Task: estimate the MACE-MPA-0+D3(BJ) (machine-learned potential) result for CuPbF6 (P-1) (+0.75% shear strain between [001] and [100]).
Answer: E_strained − E_unstrained 0.111 meV atom⁻¹ and τ 0.323 GPa

Q: What does DFT-PBE give for Ge6SiSn5 (P31m) ((0001) biaxial strain, ε = +1%)?
A: The E_strained − E_unstrained is 1.930 meV atom⁻¹ and the average in-plane stress (σxx + σyy)/2 (tensile > 0) is 1.085 GPa.

Task: estimate the PET-MAD-S 1.6 (machine-learned potential) result for an ultrathin sheet of NbPdS6Ta (+6% uniaxial strain along the shortest lattice vector).
Answer: E_strained − E_unstrained 33.88 meV atom⁻¹ and uniaxial stress (tension positive) 5.445 N/m

Q: What does DFT-PBEsol give for ordered Ta0.5Nb0.5N (Imm2) ((001) biaxial strain, ε = +1.5%)?
A: The E_strained − E_unstrained is 11.70 meV atom⁻¹ and the average in-plane stress (σxx + σyy)/2 (tensile > 0) is 11.94 GPa.

Task: estimate the DFT-PBEsol result for KO3RbSn2 (R-3m) ((0001) biaxial strain, ε = -0.5%).
Answer: E_strained − E_unstrained 0.500 meV atom⁻¹ and average in-plane stress (σxx + σyy)/2 (tensile > 0) -0.548 GPa

Q: What does EAM (force field) give for Al11Ta2Ti3 (P4mm) (uniaxial ε_[100] = +3.6%, ε⊥ = 0)?
A: The E_strained − E_unstrained is 5.174 meV atom⁻¹ and the tension-positive uniaxial stress is 2.440 GPa.

Task: estimate the rigid-ion Morse (force field) result for ordered Mg0.5Zn0.5O (P4/mmm) ((001) biaxial strain, ε = +1%).
Answer: E_strained − E_unstrained 1.852 meV atom⁻¹ and average in-plane stress (σxx + σyy)/2 (tensile > 0) 3.105 GPa

Task: estimate the MACE-MPA-0 (machine-learned potential) result for ordered Sc0.5In0.5N (P4/mmm) (+3.38% [100]/[001] shear strain).
Answer: E_strained − E_unstrained 5.213 meV atom⁻¹ and τ 4.019 GPa